First-principles data

HSEsol gives the In3Ir (1 0 0) surface (space group Pnma) (d_slab = 7.5 Å) (remark: doubtful: it includes the strain energy of another functional's geometry) a surface energy of 1.27 J/m².